Computed values

Bi₄IKO₆ (P6/mmm, hexagonal) by DFT-LDA (remark: without LO-TO splitting) => highest phonon wavenumber at q = 0 (without LO–TO splitting) 658 1/cm